Computed values

SrZr(PO₄)₂ (space group P1̄) / r²SCAN / volume 13.1 Å³/atom
(112) intermetallic Mg₃NbRh₄ surface (space group Pmmm) / r²SCAN / γ_surf 1.82 J m-2
bismuth indium telluride BiIn₃Te₂ (space group I4/mmm) / the RPA on the volume (on r2SCAN's orbitals) / equilibrium volume V0 within the random phase approximation (RPA) 29.68 Å³/atom
iron germanide Fe₆Ge₅ (space group C2/m), (201) surface plane / r²SCAN / γ_surf 1.28 J m-2
lithium praseodymium antimonide LiPrSb (space group Pnma), (111) surface plane / r²SCAN / workfunction 2.25 eV
(010) intermetallic Ti₂Sn₃ surface (space group Cmce) / r²SCAN / workfunction 4.40 eV
holmium rhenium oxide Ho₅Re₂O₁₂ (space group C2/m) / r²SCAN (remark: 4f levels left out) / calculated band gap 0.09 eV
SiP2O7 (space group P21/c) / r2SCAN+rVV10 / net magnetic moment μ 0.00 μB/atom
intermetallic La₂Rh₂Sn (space group P4/mbm) / r²SCAN / calculated band gap 0.00 eV
BaAlSiH (space group P3m1) / the Wannier-Mott model (on r2SCAN's masses and permittivity) (remark: by the Wannier-Mott model) / calculated electron–hole binding energy counted in the optical gap E_opt 0.03 eV
(110) antifluorite Rh₂As surface / r²SCAN / workfunction 4.73 eV
C₄H₆O₃N₂ (space group P2₁2₁2₁) / r²SCAN / ε_inf 2.53